When adsorbed NiCl₂ + adsorbed H → adsorbed NiCl + adsorbed HCl on Si-terminated NiSi₂(111) is calculated with optB88-vdW//rev-vdW-DF2 (remark: the same calculation in rev-vdW-DF2 missed its lab check), the activation barrier from the separately adsorbed reactants is 1.64 eV. When interstitial O in amorphous In-Ga-Zn oxide (In:Ga:Zn = 1:1:4) (at a site where it rests at charge 0 as a peroxide ion, with O bonded to Zn at 2.00 Å, In at 2.23 Å, and O bonded to Zn at 1.97 Å, Zn at 1.98 Å) is calculated with HSE06 (remark: a learned potential made the glass; not checked against measurements, and a related check on crystals missed; one site in one model; includes a lasting rearrangement of the glass), the transition level above valence band (0/-2) is 1.39 eV. We ran ωB97M-V//ωB97X-D3(BJ) on the gas-phase dissociative electron attachment e⁻ + AsH2I → AsHI⁻ + H (remark: not checked against measurements) and found that its thermochemical threshold energy at 0 K is 1.18 eV. When CH₂CH(ads) → C₂H₂(ads) + H(ads) on Ni-terminated δ-Ni₂Si(100) (axes b < a < c) is calculated with RPBE//rev-vdW-DF2 (remark: not checked against measurements), the reaction energy (each species adsorbed separately) is 0.47 eV. When a vacant copper site (Va_Cu) in CuAl₂ (space group #140) is calculated with PBEsol + transition-state theory with r²SCAN vibrations (remark: the same calculation in r2SCAN missed its lab check on diffusion in compounds), the log10 of the defect's own diffusion coefficient in cm²/s at 300 °C (along c) is -8.8. When interstitial Cl in amorphous Ga-Zn oxide (Ga:Zn = 2:1) (at a site where it rests at charge -1 as a chloride ion, with Cl bonded to Ga at 2.36 Å, Fermi level at the conduction band minimum, against ½Cl2) is calculated with r2SCAN (remark: a learned potential made the glass; not checked against measurements; one site in one model), the formation energy (charge -1) is -1.73 eV. We ran transition-state theory with Eckart tunneling on ωB97M-V//ωB97X-D3(BJ) on the gas-phase reaction Al(CH3CH(CH3)O)(CH3)2 + Si(OH)(NH2)3 → Al(CH3CH(CH3)O)(OSi(NH2)3)(CH3) + CH4 (second reactant: a molecular model of a silanol on nitride; surface modeled: silicon nitride) (remark: not checked against measurements; overstated, as the saddle lies below the reactants) and found that its log10 of the reaction probability per collision (100 °C, high-pressure limit) is -3.8, its log10 of the reaction probability per collision (200 °C, high-pressure limit) is -4.7, its log10 of the reaction probability per collision (300 °C, high-pressure limit) is -5.3 and its log10 of the reaction probability per collision (400 °C, high-pressure limit) is -5.6. We ran PBEsol on r²SCAN geometries on 1/2[1-11](110) slip in MoSi₂ (space group #139) (interlayer gap 2.28 Å at the cut, equibiaxial compressive strain of 2% within the slip plane) (remark: not checked against measurements) and found that its unstable stacking fault energy (relaxed only along the normal) is 2490 mJ/m².